- NaYIn2F6 (space group Fm-3m): GGA-PBE volume 18 A^3/atom
- Li4Ba3Ti2N6 (space group C2/m): r²SCANh volume 15 A^3/atom
- Ti2MnFeCo4 (space group P4/mmm): r²SCAN largest atomic magnetic moment 3.43 Bohr magnetons, saturation magnetization 1.24 T, magnitude of the spin polarisation of the Fermi-level density of states 53 %, energy of the lowest non-ferromagnetic order relative to the ferromagnetic state 118 meV per magnetic atom
- NaAg2BaTe4 (space group I4mm): r²SCAN+rVV10 density ρ 6.34 g/cm3, energy relative to competing phases 6 meV per atom, cohesion energy 3.26 eV atom⁻¹, electronic DOS g(EF) 0.21 per eV per atom
- La(SeO4)Br (space group C2/m): r²SCAN computed electronic band gap 2.8 eV
- OsSi2P4 (space group Cmc21): r²SCAN energy relative to competing phases 42 meV per atom
- CsCl-type HfRu: GGA-PBE shear modulus 98 GPa, Young's modulus 253 GPa
- P2BrCl7 (space group P21): r²SCAN+D4 ΔEf -0.7 eV atom⁻¹